{"formula": "bare Cu(111) versus amorphous SiO2 with 4.1 OH per nm²", "case": "initial uptake of dicarbonyl(cyclopentadienyl)cobalt with no inhibitor, precursor at 10 Pa", "xc": "transition-state theory on r2SCAN+rVV10 (no better than guessing on published processes)", "remark": "this method missed its lab check on sticking probabilities; first steps on ideal surfaces, not a film's selectivity; one patch of a glass that a learned potential made; the slab has a lower form; this approach missed its lab check on selectivity; uptake on Cu(111) may be too high; uptake on SiO2 may be too low", "log10 of the uptake rate on Cu(111) over that on SiO2 (150 °C)": 17.8}